the Ti3Co2Ga3(10-10) surface (P-62m) (17.1 Å slab) was studied in hybrid DFT (HSE06), where its mean density of states in a window of roughly ±0.2 eV centred on E_F equals 0.406 states/eV per atom. Ca4MgTeS4 (Immm) was studied in SevenNet-0 (machine-learned potential) (remark: doubtful: the cell and its end members may not have kept one structure), where its enthalpy of mixing ΔH_mix from the Immm end members Ca4MgS5 and Ca4MgTe5 equals 44.52 meV/atom. Within DFT-PBEsol, Ti4Zr2CoRh5 (I4/mmm) is found to have a total magnetic moment per atom of 0.04 μB/atom. Within vdW-DF-cx, Pd3Te2Se2 (Cm) is found to have a mean density of states in a window of roughly ±0.4 eV centred on E_F of 0.436 states/eV per atom. the UHg2(10-10) surface (P6/mmm) (4.4 Å slab) was studied in DFT (LDA), where its mean density of states in a window of roughly ±0.2 eV centred on E_F equals 2.473 states/eV per atom, its spin polarization near the Fermi level equals 48.69 % and its largest atomic spin magnetic moment equals 2.640 μB. Mg4SnSe3Te2 (Cm) was studied in WC, where its calculated bandgap energy equals 0.36 eV. A substitutional Li impurity in hexagonal close-packed Al (2.78% Li doping) was studied in DFT-PBEsol (remark: doubtful), where its mean density of states in a window of roughly ±0.4 eV centred on E_F equals 0.381 states/eV per atom. A sheet of NbSnS4 (C2/m) (2 layers) was studied in rev-vdW-DF2, where its cleavage energy E_cl equals 0.36 J/m2.